First-principles data

Crystal & Symmetry & System & Method & Distance from H to Zn (the 2 nearest Zn) [Å] & Stretching force constant between H and Zn (the 2 nearest Zn) [eV/Å²] & Distance from H to Zn (the 3rd nearest Zn) [Å] & Stretching force constant between H and Zn (the 3rd nearest Zn) [eV/Å²] & Distance from H to Ga (the nearest Ga) [Å] & Stretching force constant between H and Ga (the nearest Ga) [eV/Å²] \\
\hline
indium gallium zinc oxide & R3m, no. 160 & point defect H(O), ordered approximation, O position with 1 Ga + 3 Zn in the first coordination shell, net defect charge +1 & r2SCAN & 1.90 & 0.0 & 1.92 & -0.2 & 2.69 & -0.5 \\